Within r2SCAN, GaAs (F-43m) at a substitutional N doping level of 6.9×10²⁰ cm⁻³ (As-site dopant fraction x = 3.12%) (periodic dopants in charge state q = 0, undoped lattice parameters from r2SCAN, w/o SOC) (remark: not checked against measurements) is found to have a doping-induced energy shift of the bottom level of the split CB edge manifold of -0.566 eV, a spectral weight of the lowest CBM-derived level of 57 %, a shift with doping of the next-to-lowest level of the split conduction band minimum (CBM) of 0.289 eV and an unfolded spectral weight of the second-lowest component of the split conduction band minimum of 34 %.
The initial uptake of HfI4 after the inhibitor aniline (100 Pa; a full layer wherever it stays) on bare W(110) versus amorphous Si3N4 with 4.3 NH2 and 4.3 NH per nm² (precursor at 10 Pa) was studied in transition-state theory on r²SCAN+rVV10 (no better than guessing on published processes) (remark: this method missed its lab check on sticking probabilities; first steps on ideal surfaces, not a film's selectivity; one patch of a glass that a learned potential made; the slab has a lower form; this approach missed its lab check on selectivity; uptake on Si3N4 may be too high; uptake on W(110) may be too high), where its orders of magnitude by which uptake on W(110) is faster than on Si3N4 at 150 °C equals 0.0, its orders of magnitude by which uptake on W(110) is faster than on Si3N4 at 250 °C equals 0.0 and its orders of magnitude by which uptake on W(110) is faster than on Si3N4 at 350 °C equals 0.0.
Within optB88-vdW//r²SCAN+rVV10, the reaction Mo(MeCp)(CO)2(NO) → O* + C8H7MoNO2* (Mo(MeCp)(CO)2(NO) = dicarbonyl(methylcyclopentadienyl)(nitrosyl)molybdenum) at a full inhibitor layer of acetic acid (bound by AcOH → C2H3O2* + ½ H2; 7.4 per nm²), less one molecule per cell, on bare W(110) (1.48 nm² cell) (remark: not checked against measurements; a product has no bond to the surface, and might desorb; its electronic state is in doubt) is found to have a reaction energy from the separated reactants to the adsorbed products of -1.46 eV.
Within r²SCAN+rVV10, the ligand transfer O* + SOCl2 → O-SOCl* + Cl*, which hands Cl to a top Hf atom (originally bonded to 5 O) on clean amorphous HfO2 surface (surface area of 1.19 nm² per cell) (remark: one patch of a glass that a learned potential made) is found to have a zero-point vibrational energy correction to the adsorption energy before reaction of 0 eV and a ZPE(product) − ZPE(separated reactants) of 0.04 eV.
oxygen atom adsorbed on an amorphous Al2O3 film surface with 7.2 × 10¹⁴ OH/cm² (coverage of 0.90 × 10¹⁴ cm⁻²) was studied in RPA+rSE@PBEsol//r²SCAN+rVV10 (remark: not checked against measurements; one small patch, and a learned potential made the glass; the surface is metastable, as it has a lower form; at best metastable, as a reacted form is lower in r2SCAN+rVV10; a bond of the surface opens), where its adsorption energy (negative if bound) equals -1.78 eV.
Within scalar-relativistic Hartree-Fock, a single gas-phase pair of neutral H and Cu atoms (lowest state found, head-on (180° c.m. scattering), c.m. energies) (remark: not checked against measurements) is found to have a minimum internuclear distance at a collision energy of 1000 eV of 0.1585 Å and a minimum internuclear distance at a collision energy of 3000 eV of 0.0796 Å.
the F-43m phase of InP with Be-for-In substitution at 6.25% of the In positions (doping level 1.2×10²¹ cm⁻³) (non-SOC calculation, ordered array of charge-neutral dopants, undoped r2SCAN+rVV10 cell parameters) was studied in HSE06 on r²SCAN geometries (remark: this method missed its lab check), where its theoretical E_g(doped) − E_g(undoped), taken between host-like band edges equals -0.014 eV.
N substituting for O in monoclinic InGaZnO4 (P2/m, no. 10) (Ga and Zn ordered in rows, charge 0, spin 1/2, on the O site with 2 Ga and 2 Zn at a mean 2.03 Å, about Cs symmetry, nucleus: In with 6 O at 2.14 to 2.22 Å, 3.22 Å from the atom with the most spin) was studied in HSE06, where its indium-115 quadrupole coupling constant eQV_zz/h equals 152 MHz, its nuclear quadrupole coupling asymmetry η equals 0.87, its net unpaired spin inside the atomic Voronoi polyhedron equals -0.001 electrons, its integrated s spin density inside the atomic PAW sphere equals -0.001 electrons and its integrated p spin density inside the atomic PAW sphere equals -0.001 electrons.
P42/nmc ZrO2 containing 12.5 cation% Gd, 6.25 cation% Ce and compensating vacancies on 3.12% of O sites (relaxed lattice parameters and positions (zero stress), one Zr26Gd4Ce2O62 SQS, no configurational averaging) was studied in HSE06 on r²SCAN+rVV10 geometries (remark: not checked against measurements; 4f levels left out), where its theoretical VBM–CBM gap (counting any defect levels) equals 3.84 eV.
Within r²SCAN+rVV10, anatase-structured TiO2–SnO2 ordered as a (100) superlattice (1 and 1 cation planes in turn, stress-free, space group Pmma) (remark: not checked against measurements) is found to have an effective coordination number of Ti of 6, a max. Ti displacement from ideal site of 0.12 Å and a max. O displacement from ideal site of 0.19 Å.
Within ωB97M-V//r²SCAN+rVV10, the reaction Si2H6(g) → Si2H5* + H* (dissociative adsorption; Si2H5 goes to the Ge atom and H to the Si atom) at the two atoms of one dimer (bare Si and bare Ge) on 2×1-reconstructed Si(001), otherwise H-terminated (A = 2.36 nm² per surface cell) (remark: r2SCAN+rVV10 missed its lab check on barriers) is found to have a transition-state energy relative to the adsorbed state of 0.39 eV, a ΔE_TS with reactants at infinite separation as reference of -0.24 eV, an E_a,rev of 2.21 eV and an overall energy barrier (largest rise from any state to a later one) of 0.39 eV.
a short-circuited metal-insulator-metal stack of W(110), monoclinic P21/c ZrO2(001) and W(110) (8 cation planes thick, clamped to the polar phase's lattice, twofold axis a along the polar phase's long axis, bcc W strained to fit the film, abrupt single-domain model) was studied in LDA on r²SCAN+rVV10 geometries (remark: not checked against measurements), where its energy relative to the same capacitor with the film in the polar phase equals -9 meV per formula unit and its part of the energy relative to the polar capacitor that comes from the two interfaces and the field equals 0.27 J/m².